Computed values

Crystal; Space group; Case; Method; Result; measured
Cd2PCl; -; (11-20)-oriented film, about 9 Å thick (on the ordered crystal's own axes), with Bi for the outermost P; PBEsol; "avg. NN distance rNN 2.549 Å; vertical height h between the lowest and highest atoms 8.241 Å; first-neighbor distance from a substitutional site to the film's host atoms 2.735 Å"; -
wurtzite ZnO; P63mc; -; PBE+D3(BJ); enthalpy of formation -1.4 eV atom⁻¹; formation enthalpy = -348 kJ/mol (zincite, 298 K)